Calculated properties

1. (010)-oriented Mg2Ta2O7 surface (P-1), 5.1 Å film: r²SCAN ionization potential 7.15 eV